DFT results

DFT (r2SCAN) gives YRh2Pt [R-3m] an electrons per atom (filled shells, Y 4d) of 2.0, a band centre from the Fermi level (filled shells, Y 4d) of -2.67 eV, an electrons per atom (filled shells, Rh 4d) of 8.3, a band centre from the Fermi level (filled shells, Rh 4d) of -2.60 eV, an electrons per atom (filled shells, Pt 5d) of 8.9 and a band centre from the Fermi level (filled shells, Pt 5d) of -3.53 eV. r²SCAN+rVV10 gives monoclinic La3NSe2 [C2/c] an electrons per atom (filled shells, La 5d) of 1.8, a band centre from the Fermi level (filled shells, La 5d) of -2.84 eV, an electrons per atom (filled shells, La 4f) of 0.2, a band centre from the Fermi level (filled shells, La 4f) of -2.50 eV, an electrons per atom (filled shells, N 2p) of 4.0 and a band centre from the Fermi level (filled shells, N 2p) of -2.82 eV. r²SCAN+rVV10 gives Cu2HfCl6 [C2/c] an electrons per atom (filled shells, Cu 3d) of 9.8, a band centre from the valence band top (filled shells, Cu 3d) of -1.08 eV, an electrons per atom (filled shells, Hf 5d) of 2.4, an electrons per atom (filled shells, Cl 3p) of 5.4 and a band centre from the valence band top (filled shells, Cl 3p) of -4.02 eV. DFT (r2SCAN) predicts that Ba2La3Sn4 [P21/c] has an electrons per atom (filled shells, Ba 5p) of 6.0, a band centre from the Fermi level (filled shells, Ba 5p) of -14.08 eV, an electrons per atom (filled shells, La 5d) of 2.1, a band centre from the Fermi level (filled shells, La 5d) of -1.85 eV, an electrons per atom (filled shells, La 4f) of 0.1 and a band centre from the Fermi level (filled shells, La 4f) of -1.22 eV. DFT (r2SCAN) gives cubic F6InMg [Fm-3m] an electrons per atom (filled shells, In 5s) of 0.4, a band centre from the Fermi level (filled shells, In 5s) of -4.12 eV, an electrons per atom (filled shells, In 5p) of 0.5, a band centre from the Fermi level (filled shells, In 5p) of -2.18 eV, an electrons per atom (filled shells, F 2p) of 5.6 and a band centre from the Fermi level (filled shells, F 2p) of -1.21 eV. r²SCAN+rVV10 gives cubic Bi4Ce3Pd3 [I-43d] an electrons per atom (filled shells, Ce 5d) of 2.2, a band centre from the Fermi level (filled shells, Ce 5d) of -2.10 eV, an electrons per atom (filled shells, Ce 4f) of 1.1, a band centre from the Fermi level (filled shells, Ce 4f) of -0.39 eV, an electrons per atom (filled shells, Pd 4d) of 9.3 and a band centre from the Fermi level (filled shells, Pd 4d) of -3.15 eV. DFT (r2SCAN) gives monoclinic Ba5ClPb3 [C2/m] an electrons per atom (filled shells, Ba 5p) of 6.0, a band centre from the Fermi level (filled shells, Ba 5p) of -14.32 eV, an electrons per atom (filled shells, Pb 6s) of 1.8, a band centre from the Fermi level (filled shells, Pb 6s) of -7.92 eV, an electrons per atom (filled shells, Pb 6p) of 4.0 and a band centre from the Fermi level (filled shells, Pb 6p) of -1.05 eV. r²SCAN+rVV10 gives triclinic C20H20F4N8O10 [P-1] an electrons per atom (filled shells, N 2p) of 3.6, a band centre from the valence band top (filled shells, N 2p) of -6.06 eV, an electrons per atom (filled shells, F 2p) of 5.2 and a band centre from the valence band top (filled shells, F 2p) of -6.00 eV. DFT (r2SCAN) predicts that Ni2MnGa [Fm-3m] has an electrons per atom (filled shells, Ni 3d) of 8.9, a band centre from the Fermi level (filled shells, Ni 3d) of -2.41 eV, an electrons per atom (filled shells, Mn 3d) of 5.6, a band centre from the Fermi level (filled shells, Mn 3d) of -3.01 eV, an electrons per atom (filled shells, Ga 4s) of 1.3 and a band centre from the Fermi level (filled shells, Ga 4s) of -7.84 eV. r²SCAN+U gives Na3Mn(BO3)(PO4) [P21/m] an electrons per atom (filled shells, Mn 3d) of 4.9, a band centre from the valence band top (filled shells, Mn 3d) of -3.21 eV, an electrons per atom (filled shells, B 2p) of 1.1, a band centre from the valence band top (filled shells, B 2p) of -4.25 eV, an electrons per atom (filled shells, P 3p) of 1.1 and a band centre from the valence band top (filled shells, P 3p) of -5.63 eV. DFT (r2SCAN) gives monoclinic Co3MgSb3Ta2 [Cc] an electrons per atom (filled shells, Ta 5d) of 4.1, a band centre from the valence band top (filled shells, Ta 5d) of -2.39 eV, an electrons per atom (filled shells, Co 3d) of 8.1, a band centre from the valence band top (filled shells, Co 3d) of -1.61 eV, an electrons per atom (filled shells, Sb 5s) of 1.5 and a band centre from the valence band top (filled shells, Sb 5s) of -10.20 eV. DFT (r2SCAN) predicts that K3Y2ScO6 [C2/m] has an electrons per atom (filled shells, K 3p) of 6.0, a band centre from the valence band top (filled shells, K 3p) of -12.24 eV, an electrons per atom (filled shells, Y 4d) of 1.2, a band centre from the valence band top (filled shells, Y 4d) of -1.69 eV, an electrons per atom (filled shells, Sc 3d) of 1.2 and a band centre from the valence band top (filled shells, Sc 3d) of -1.59 eV. DFT (r2SCAN) gives LaCu3Se3 [R-3] an electrons per atom (filled shells, La 5d) of 2.0, an electrons per atom (filled shells, La 4f) of 0.2, a band centre from the valence band top (filled shells, La 4f) of -1.73 eV, an electrons per atom (filled shells, Cu 3d) of 9.8, a band centre from the valence band top (filled shells, Cu 3d) of -2.17 eV and an electrons per atom (filled shells, Se 4p) of 4.8. DFT (r2SCAN) predicts that BaAlOsO6 [P312] has an electrons per atom (filled shells, Ba 5p) of 5.9, a band centre from the valence band top (filled shells, Ba 5p) of -11.43 eV, an electrons per atom (filled shells, Al 3p) of 0.6, a band centre from the valence band top (filled shells, Al 3p) of -5.16 eV, an electrons per atom (filled shells, Os 5d) of 4.8 and a band centre from the valence band top (filled shells, Os 5d) of -6.16 eV. r²SCAN+U predicts that monoclinic F8Sb2V [C2/c] has an electrons per atom (filled shells, V 3d) of 3.4, a band centre from the valence band top (filled shells, V 3d) of -0.71 eV, an electrons per atom (filled shells, Sb 5s) of 1.7, a band centre from the valence band top (filled shells, Sb 5s) of -7.90 eV, an electrons per atom (filled shells, Sb 5p) of 1.1 and a band centre from the valence band top (filled shells, Sb 5p) of -6.49 eV. r²SCAN+rVV10 gives tetragonal AgAsCu2Te4 [I-42m] an electrons per atom (filled shells, Ag 4d) of 9.8, a band centre from the Fermi level (filled shells, Ag 4d) of -4.39 eV, an electrons per atom (filled shells, Cu 3d) of 9.8, a band centre from the Fermi level (filled shells, Cu 3d) of -2.74 eV, an electrons per atom (filled shells, As 4s) of 1.7 and a band centre from the Fermi level (filled shells, As 4s) of -12.16 eV. r²SCAN+rVV10 predicts that triclinic C10H15N3OS [P-1] has an electrons per atom (filled shells, N 2p) of 3.7, a band centre from the valence band top (filled shells, N 2p) of -4.77 eV, an electrons per atom (filled shells, S 3p) of 3.9 and a band centre from the valence band top (filled shells, S 3p) of -3.08 eV. r²SCAN+rVV10 predicts that In7Bi3 [Cmmm] has an electrons per atom (filled shells, In 5s) of 1.4, a band centre from the Fermi level (filled shells, In 5s) of -4.48 eV, an electrons per atom (filled shells, In 5p) of 1.6, an electrons per atom (filled shells, Bi 6s) of 1.8, a band centre from the Fermi level (filled shells, Bi 6s) of -10.65 eV and an electrons per atom (filled shells, Bi 6p) of 3.0. DFT (r2SCAN) gives tetragonal Ga3Pt12V [P4/mmm] an electrons per atom (filled shells, Ga 4p) of 2.1 and a band centre from the Fermi level (filled shells, Ga 4p) of -5.02 eV. DFT (r2SCAN) predicts that rhombohedral Co3ScSi7 [R-3c] has an electrons per atom (filled shells, Sc 3d) of 2.0, a band centre from the Fermi level (filled shells, Sc 3d) of -3.30 eV, an electrons per atom (filled shells, Co 3d) of 8.1, a band centre from the Fermi level (filled shells, Co 3d) of -2.83 eV, an electrons per atom (filled shells, Si 3p) of 2.8 and a band centre from the Fermi level (filled shells, Si 3p) of -5.38 eV. DFT (r2SCAN) predicts that orthorhombic AsFeGeO [Pmc2_1] has an electrons per atom (filled shells, Fe 3d) of 6.4, a band centre from the Fermi level (filled shells, Fe 3d) of -3.41 eV, an electrons per atom (filled shells, Ge 4s) of 1.5, a band centre from the Fermi level (filled shells, Ge 4s) of -7.73 eV, an electrons per atom (filled shells, Ge 4p) of 1.7 and a band centre from the Fermi level (filled shells, Ge 4p) of -4.37 eV. r²SCAN+rVV10 gives Tl5Ag3(P2S6)2 [C2/c] an electrons per atom (filled shells, Tl 6s) of 1.9, a band centre from the valence band top (filled shells, Tl 6s) of -4.27 eV, an electrons per atom (filled shells, Tl 6p) of 0.9, an electrons per atom (filled shells, Ag 4d) of 9.8, a band centre from the valence band top (filled shells, Ag 4d) of -3.31 eV and an electrons per atom (filled shells, P 3p) of 2.9. DFT (r2SCAN) predicts that monoclinic Ba3Ge4In2 [C2/m] has an electrons per atom (filled shells, Ge 4s) of 1.5, a band centre from the Fermi level (filled shells, Ge 4s) of -8.51 eV, an electrons per atom (filled shells, Ge 4p) of 3.2 and a band centre from the Fermi level (filled shells, Ge 4p) of -2.62 eV. r²SCAN+rVV10 predicts that orthorhombic Cs7O6Ta [Ibam] has an electrons per atom (filled shells, Cs 5p) of 5.9, a band centre from the valence band top (filled shells, Cs 5p) of -8.67 eV, an electrons per atom (filled shells, Ta 5d) of 2.6, a band centre from the valence band top (filled shells, Ta 5d) of -4.31 eV, an electrons per atom (filled shells, O 2p) of 5.2 and a band centre from the valence band top (filled shells, O 2p) of -2.33 eV.